Formula; Space group; System; Method; Remark; Result
monoclinic HfO4Zr; No. 7; Ga atom occupying a Hf lattice site (Ga_Hf), polar orthorhombic phase, Hf and Zr in alternate (001) planes, charge -2, spin 1/2, about C1 symmetry, nucleus: Hf with 7 O at 2.01 to 2.28 Å, 3.57 Å from the atom with the most spin; hybrid DFT (HSE06); this charge is never the stable one; "net spin on the atom (in its Voronoi cell) 0.011 electrons; net d spin on the atom (in its PAW sphere) 0.011 electrons"
anatase O2Ti; -; Fe atom occupying a Ti lattice site (Fe_Ti), charge 0, spin 2, about D2d symmetry, nucleus: Ti with 6 O at 1.88 to 2.01 Å, 3.04 Å from the atom with the most spin, mean of 4 alike; r2SCAN on HSE06 geometries; -; net spin on the atom (in its Voronoi cell) 0.008 electrons
monoclinic HfO2; P21/c; In on Hf's site next to a vacancy of O, charge -2, spin 1/2, on the O site with 3 Hf at a mean 2.08 Å, about C1 symmetry, nucleus: In with 3 O at 2.17 to 2.36 Å, part of the defect, 3.06 Å from the atom with the most spin; hybrid DFT (HSE06); -; "net spin on the atom (in its Voronoi cell) 0.048 electrons; net s spin on the atom (in its PAW sphere) -0.011 electrons; net p spin on the atom (in its PAW sphere) 0.015 electrons; net d spin on the atom (in its PAW sphere) 0.004 electrons"
alpha-Al2O3; -; Cl-vacancy pair (Cl_O–V_Al), charge +1, spin 1/2, about C1 symmetry, nucleus: Al with 6 O at 1.80 to 1.98 Å, 1.92 Å from the atom with the most spin; r2SCAN on HSE06 geometries; the ground state is unsure; net spin on the atom (in its Voronoi cell) -0.004 electrons